First-principles data

compound; case; theory; remark; added area-specific resistance vs. the undoped boundary [fΩ m²]; ASR (area-specific resistance) [fΩ m²]; 1 − T̄ for electrons incident from the (-2 -13 5) grain (T̄ = mean transmission probability) [%]; 1 − T̄ for electrons incident from the (-3 -3 2) grain (T̄ = mean transmission probability) [%]; Landauer conductance divided by cross-sectional area [×10¹⁵ S/m²]
interstitial oxygen impurity at an asymmetric coincidence boundary (Σ33, 33.6°) with (-2 -13 5)/(-3 -3 2) planes in bcc molybdenum; site at rank 2 of 90 in descending stability according to a machine-learned interatomic potential, solute atoms per area 0.72 nm⁻²; r2SCAN + Landauer transport; this method missed its lab check on pure metals' clean boundaries; 0.050; 0.889; 52.2; 51.6; 0.5841